Calculated properties

BaCa2LaAg4 in R-3m, K substituting for Ba, 1 in 4 | PBEsol | substitution energy E$_{sub}$ 1.06 eV
Ag$_8$In (100) surface in I4/mmm, film thickness 13.0 Å | HSE06 | DOS near E$_F$ (about ±0.2 eV) 0.255 states/eV per atom
Sc$_3$RhNi$_2$SiGe$_2$ in Amm2 | r2SCAN | R at 589 nm 45.57 % | 589 nm refractive index 3.298 | extinction coefficient k at 589 nm 2.401 | 193 nm refractive index 1.688 | extinction coefficient k at 193 nm 2.047
paramelaconite (Cu$_4$O$_3$), Cu-site Zn (Zn$_\text{Cu}$) (4-fold site), substituted fraction x = 1/16 | PBEsol (remark: doubtful: it relaxed to a cell whose proportions differ from the given one's by over 8%) | substitution energy E$_{sub}$ -1.23 eV
O1-NiO$_2$, O-site Si (Si$_\text{O}$), substituted fraction x = 1/18 | HSE06+D3 | cell length a 2.794 Å | unit-cell edge length c 4.282 Å | mean dopant-site bond length (CN = 3) 1.689 Å | change in average atomic volume -3.590 %
Y3Pt2Ni, (110) film, about 12 Å thick ({110} on the underlying cubic axes), with Ir for the outermost Pt | HSE03 | DOS near E$_F$ (about ±0.2 eV) 0.585 states/eV per atom
NiSnSb (0001) surface in R$\bar{3}$m, film thickness 7.0 Å | LDA | E$_{vac}$ − E$_F$ 4.52 eV
HfB$_2$ in P$\bar{3}$m1, Hf-site Sn (Sn$_\text{Hf}$), substituted fraction x = 1/18 | r2SCAN | DOS near E$_F$ (about ±0.4 eV) 0.109 states/eV per atom
Li$_2$O in Fm$\bar{3}$m, O-site P (P$_\text{O}$), substituted fraction x = 1/16 | WC | net spin magnetic moment per cell 1 μB | highest spin magnetic moment among all atomic sites 0.303 μB
Sr$_2$SnO$_4$ in Cmce, Sn-site Bi (Bi$_\text{Sn}$), substituted fraction x = 1/4 | r2SCAN+rVV10 | substitution energy E$_{sub}$ 3.57 eV
InGa$_3$Al$_8$As$_{12}$ in Cm | LDA (remark: doubtful: it includes the strain energy of another functional's geometry) | formation energy from the elements -0.40 eV atom⁻¹
SrCo$_2$Ga$_5$ (100) surface in Immm, film thickness 9.9 Å | r2SCAN+rVV10 | DOS near E$_F$ (about ±0.2 eV) 0.648 states/eV per atom
Y$_4$Sb$_2$PBi in P4/mmm | r2SCAN | alloy formation enthalpy from the Pm$\bar{3}$m parent compounds Y$_4$Sb$_3$Bi and Y$_4$P$_3$Bi 47.96 meV/atom
Rh$_2$CuSi in Fm$\bar{3}$m, Cu-site Zn (Zn$_\text{Cu}$), substituted fraction x = 1/8 | PBEsol | DOS near E$_F$ (about ±0.4 eV) 0.387 states/eV per atom
Ru4SeCl9Br2 in Cm, close pair | MACE-MPA-0 (machine-learned potential) (remark: doubtful: it includes the strain energy of another functional's geometry) | defect–defect interaction energy (negative if attractive) -0.101 eV
LuCo$_3$B$_2$ in P6/mmm, Lu-site Zr (Zr$_\text{Lu}$), substituted fraction x = 1/6 | HSE06 | substitution energy E$_{sub}$ 0.03 eV
Sr$_4$Cd$_2$BiSb$_3$ in Cm | MACE-MPA-0 (machine-learned potential) | K$_0$ 27 GPa
Cu$_9$Sn$_2$Sb in C2/m | r2SCAN | cell length a 5.452 Å | unit-cell parameter b 5.449 Å | unit-cell edge length c 11.76 Å
K$_3$Na$_3$Nb$_8$P$_5$O$_{35}$ in R32 | HSE06 | DOS near E$_F$ (about ±0.4 eV) 0.117 states/eV per atom
FePt$_3$Ni$_3$ (11$\bar{2}$0) surface in R3m, film thickness 5.3 Å | PBEsol | surface energy 2.38 J/m2
Ga$_5$NAs$_4$ (100) surface in Imm2, film thickness 3.8 Å | HSE06 (remark: doubtful: it includes the strain energy of another functional's geometry) | surface energy 0.42 J/m2
AuCu$_2$Zn in P4/mmm, neutral Cu antisite on the Zn site (Cu$_\text{Zn}$), vs. pure elements, 32 atoms/cell | PET-OMAD-S (machine-learned potential) | formation energy E$_f$ 0.37 eV
K3Mn2O8 in R-3m, neutral K vacancy (6-fold site), 26-atom cell, from the pure elements | LDA (remark: doubtful: it includes the strain energy of another functional's geometry) | formation energy E$_f$ 4.49 eV
Sc$_2$Ru$_3$Ni in R$\bar{3}$m, Sc-site Zr (Zr$_\text{Sc}$), substituted fraction x = 1/8 | MACE-MPA-0 (machine-learned potential) | substitution energy E$_{sub}$ 0.02 eV
K$_2$MgGeSe$_4$ (001) surface in I$\bar{4}$2m, film thickness 10.0 Å | SCAN (remark: doubtful: it includes the strain energy of another functional's geometry) | surface energy 0.82 J/m2
B$_5$N$_3$As$_2$ in Cm, As-site Te (Te$_\text{As}$) (site 1 of 2), substituted fraction x = 1/6 | PET-OMat-S (machine-learned potential) | substitution energy E$_{sub}$ 3.47 eV
Ru2B3 in P63/mmc, Cr substituting for Ru, 1 in 16 | r2SCAN | cell length a 2.893 Å | unit-cell edge length c 12.79 Å | mean dopant-site bond length (CN = 7) 2.135 Å | change in average atomic volume -0.877 %
MgCd$_2$HgTe$_4$ in R3m | r2SCAN | conduction-band effective mass 0.07 mₑ
ordered PbS$_{0.25}$Se$_{0.75}$ in Imm2, Pb-site Ga (Ga$_\text{Pb}$) (site 2 of 3), substituted fraction x = 1/16 | r2SCAN | substitution energy E$_{sub}$ 1.12 eV
La$_3$Ag$_3$In in P$\bar{1}$, neutral La interstitial (La$_\text{i}$), 28-atom supercell | PBEsol | DOS near E$_F$ (about ±0.4 eV) 0.980 states/eV per atom
Ti$_2$TaP in Cmcm | HSE06 | DOS near E$_F$ (about ±0.4 eV) 0.487 states/eV per atom | polycrystalline shear modulus in the Voigt-Reuss-Hill approximation 101.7 GPa | E$_{Hill}$ 259.0 GPa | ν$_H$ 0.274 | longitudinal wave velocity of the polycrystalline aggregate 6.253 km/s | v$_t$ (polycrystal) 3.489 km/s
ZrTiSi, (001) slab, thickness t ≈ 7 Å (ordered-cell indices) | PBEsol | E$_{vac}$ − E$_F$ 3.28 eV